DFT results

MoC (space group P-6m2, No. 187), Os_i diffusion
functional: DFT (r2SCAN)
Bader charge on Os at the saddle point: -0.21 e
μ(Os) at the transition state: 0 μ_B
V_rel (saddle point): 24.5 Å^3
minimum Os-C distance at the transition state: 1.95 Å
minimum Os-Mo distance at the transition state: 2.31 Å

Mo2N (space group I41/amd), Os on N's site
functional: DFT (r2SCAN)
partial charge on osmium from Bader analysis: -1.09 e
Os site moment, m(Os): 0 μ_B
Ω_rel: 18.4 Å^3
minimum Os-Mo distance: 2.29 Å
minimum Os-N distance: 2.74 Å

Au (space group Fm-3m), Os migration by the vacancy mechanism, on Au's site, paired with a vacancy of Au
functional: DFT (r2SCAN)
Bader charge of Os in the lowest-energy configuration: 0.29 e
magnetic moment of Os in the lowest-energy state: 0.96 μ_B
relaxation volume in the lowest-energy state: -9.6 Å^3
minimum Os-Au distance in the ground state: 2.85 Å